[r²SCAN+rVV10] wurtzite Al0.75Sc0.25N with Ti on 12.5% of the cation sites and compensating vacancies on 4.17% of the cation sites, stress-free, one quasi-random Al28Sc12Ti6N48 cell: ε⊥^S (static, E ⊥ c) = 10.42, ε33^S (static) = 19.90
[r²SCAN+rVV10] wurtzite Al0.67Sc0.33N with Mg on 6.25% of the cation sites and compensating vacancies on 2.08% of the N sites, stress-free, one quasi-random Al29Sc16Mg3N47 cell: ε⊥^S (static, E ⊥ c) = 9.58, ε33^S (static) = 13.40
[DFT-LDA] wurtzite AlN co-doped with Ca on 8.33% of cation sites and O on 8.33% of anion sites, zero pressure, one Al₄₄Ca₄N₄₄O₄ SQS: ε⊥^S (static, E ⊥ c) = 8.28, ε33^S (static) = 10.18
[r²SCAN] wurtzite AlN doped with 8.33% Sc on the cation sites, (0001) film, +2% biaxial strain, one Al₄₄Sc₄N₄₈ SQS (remark: not checked against measurements): ε⊥^S (static, E ⊥ c) = 8.56, ε33^S (static) = 10.63
[GGA-PBEsol] wurtzite AlN doped with 8.33% B on the cation sites, (0001) film, +1% biaxial strain, one Al₄₄B₄N₄₈ SQS (remark: not checked against measurements): ε⊥^S (static, E ⊥ c) = 8.81, ε33^S (static) = 10.38
[DFT-LDA] wurtzite GaN with Zn on 4.17% of the cation sites and Ti on 4.17% of the cation sites, stress-free, one quasi-random Ga44Zn2Ti2N48 cell (remark: not checked against measurements): ε⊥^S (static, E ⊥ c) = 10.17, ε33^S (static) = 11.39
[r²SCAN] wurtzite-structure ZnO with 4.17% cation-site occupancy by gallium and 2.08% charge-compensating metal-site vacancies, zero pressure, one Zn₄₅Ga₂O₄₈ SQS (remark: not checked against measurements): ε⊥^S (static, E ⊥ c) = 8.81, ε33^S (static) = 10.34
[r²SCAN] Zn-Zr co-doped wurtzite AlN with 8.33% Zn and 8.33% Zr on the cation sites, (0001) film, +2% biaxial strain, one Al₄₀Zn₄Zr₄N₄₈ SQS (remark: not checked against measurements): ε⊥^S (static, E ⊥ c) = 9.25, ε33^S (static) = 12.39
[r²SCAN] Zn-Si co-doped wurtzite AlN with 16.7% Zn and 16.7% Si on the cation sites, zero pressure, one Al₃₂Zn₈Si₈N₄₈ SQS: ε⊥^S (static, E ⊥ c) = 8.56, ε33^S (static) = 9.73
[r²SCAN+rVV10] wurtzite AlN with Gd on 41.7% of the cation sites, stress-free, one quasi-random Al28Gd20N48 cell: ε⊥^S (static, E ⊥ c) = 11.68, ε33^S (static) = 14.21
[GGA-PBEsol] wurtzite GaN with Mg on 8.33% of the cation sites and Ti on 8.33% of the cation sites, (0001) film at -2% biaxial strain, one quasi-random Ga40Mg4Ti4N48 cell (remark: not checked against measurements): ε⊥^S (static, E ⊥ c) = 10.37, ε33^S (static) = 12.20
[r²SCAN+rVV10] wurtzite AlN doped with 83.3% Ga on the cation sites, zero pressure, one Ga₄₀Al₈N₄₈ SQS: ε⊥^S (static, E ⊥ c) = 9.21, ε33^S (static) = 10.23
[DFT-LDA] wurtzite-structure Zn₀.₆₇Mg₀.₃₃O with 8.33% cation-site occupancy by yttrium and 4.17% charge-compensating metal-site vacancies, zero pressure, one Zn₂₆Mg₁₆Y₄O₄₈ SQS (remark: not checked against measurements): ε⊥^S (static, E ⊥ c) = 8.69, ε33^S (static) = 10.62
[GGA-PBEsol] wurtzite Al₀.₇₅Sc₀.₂₅N doped with 33.3% Ga on the cation sites, zero pressure, one Al₂₀Ga₁₆Sc₁₂N₄₈ SQS: ε⊥^S (static, E ⊥ c) = 10.21, ε33^S (static) = 12.76
[r²SCAN] O-doped wurtzite AlN with O on 6.25% of anion sites and charge-compensating vacancies on 2.08% of cation sites, (0001) film, ε_biaxial = -3%, Al₄₇N₄₅O₃ per cell (remark: not checked against measurements): ε⊥^S (static, E ⊥ c) = 7.20, ε33^S (static) = 8.65
[r²SCAN] wurtzite AlN with Si on 6.25% of the cation sites and compensating vacancies on 2.08% of the cation sites, (0001) film at +2% biaxial strain, one quasi-random Al44Si3N48 cell (remark: not checked against measurements): ε⊥^S (static, E ⊥ c) = 8.31, ε33^S (static) = 9.73
[r²SCAN] Ca-Zr co-doped wurtzite AlN with 8.33% Ca and 8.33% Zr on the cation sites, (0001) film, +2% biaxial strain, one Al₄₀Ca₄Zr₄N₄₈ SQS (remark: not checked against measurements): ε⊥^S (static, E ⊥ c) = 9.41, ε33^S (static) = 11.98
[r²SCAN] Ca-Si co-doped wurtzite Al₀.₇₅Sc₀.₂₅N with 2.08% Ca and 2.08% Si on the cation sites, zero pressure, one Al₃₄Sc₁₂SiCaN₄₈ SQS: ε⊥^S (static, E ⊥ c) = 9.22, ε33^S (static) = 12.06
[HSE] wurtzite AlN co-doped with Mg on 2.08% of cation sites and O on 2.08% of anion sites, zero pressure, one Al₄₇MgN₄₇O SQS: ε⊥^S (static, E ⊥ c) = 7.70, ε33^S (static) = 9.18
[GGA-PBEsol] Zn-Si co-doped wurtzite AlN with 4.17% Zn and 4.17% Si on the cation sites, zero pressure, one Al₄₄Zn₂Si₂N₄₈ SQS: ε⊥^S (static, E ⊥ c) = 8.42, ε33^S (static) = 9.94
[r²SCAN+rVV10] wurtzite Ga₀.₇₅Sc₀.₂₅N doped with 2.08% Lu on the cation sites, zero pressure, one Ga₃₅Sc₁₂LuN₄₈ SQS (remark: not checked against measurements): ε⊥^S (static, E ⊥ c) = 10.45, ε33^S (static) = 12.67
[r²SCAN] Li-P co-doped wurtzite GaN with 12.5% Li and 12.5% P on the cation sites, zero pressure, one Ga₃₆Li₆P₆N₄₈ SQS (remark: not checked against measurements): ε⊥^S (static, E ⊥ c) = 10.69, ε33^S (static) = 13.01
[GGA-PBEsol] Zn-Si co-doped wurtzite GaN with 16.7% Zn and 16.7% Si on the cation sites, (0001) film, 0% biaxial strain, one Ga₃₂Zn₈Si₈N₄₈ SQS (remark: not checked against measurements): ε⊥^S (static, E ⊥ c) = 10.56, ε33^S (static) = 11.59
[r²SCAN+rVV10] wurtzite AlN with Lu on 8.33% of the cation sites, (0001) film at +3% biaxial strain, one quasi-random Al44Lu4N48 cell (remark: not checked against measurements): ε⊥^S (static, E ⊥ c) = 8.76, ε33^S (static) = 10.84
[r²SCAN] wurtzite GaN doped with 16.7% In on the cation sites, (0001) film, 0% biaxial strain, one Ga₄₀In₈N₄₈ SQS (remark: not checked against measurements): ε⊥^S (static, E ⊥ c) = 10.18, ε33^S (static) = 11.30
[r²SCAN] wurtzite GaN doped with 16.7% Y on the cation sites, zero pressure, one Ga₄₀Y₈N₄₈ SQS (remark: not checked against measurements): ε⊥^S (static, E ⊥ c) = 10.71, ε33^S (static) = 12.65
[DFT-LDA] Be-Si co-doped wurtzite GaN with 16.7% Be and 16.7% Si on the cation sites, zero pressure, one Ga₃₂Be₈Si₈N₄₈ SQS (remark: not checked against measurements): ε⊥^S (static, E ⊥ c) = 10.05, ε33^S (static) = 10.96
[GGA-PBEsol] Na-Y co-doped wurtzite ZnO with 4.17% Na and 4.17% Y on the cation sites, zero pressure, one Zn₄₄Na₂Y₂O₄₈ SQS (remark: not checked against measurements): ε⊥^S (static, E ⊥ c) = 9.71, ε33^S (static) = 11.24
[HSE] wurtzite BeO doped with 41.7% Mg on the cation sites, zero pressure, one Be₂₈Mg₂₀O₄₈ SQS (remark: not checked against measurements): ε⊥^S (static, E ⊥ c) = 8.72, ε33^S (static) = 9.56, ε∞ perpendicular to c = 2.85, ion-clamped dielectric constant parallel to c = 2.88
[r²SCAN+rVV10] Mg-Ta co-doped wurtzite AlN with 16.7% Mg and 8.33% Ta on the cation sites, (0001) film, -3% biaxial strain, one Al₃₆Mg₈Ta₄N₄₈ SQS (remark: not checked against measurements): ε⊥^S (static, E ⊥ c) = 8.15, ε33^S (static) = 9.57
[r²SCAN] Ca-Ti co-doped wurtzite AlN with 25% Ca and 25% Ti on the cation sites, zero pressure, one Al₂₄Ca₁₂Ti₁₂N₄₈ SQS: ε⊥^S (static, E ⊥ c) = 11.03, ε33^S (static) = 13.46
[DFT-LDA] wurtzite AlN with Sc on 37.5% of the cation sites, stress-free, one quasi-random Al30Sc18N48 cell: ε⊥^S (static, E ⊥ c) = 9.95, ε33^S (static) = 14.28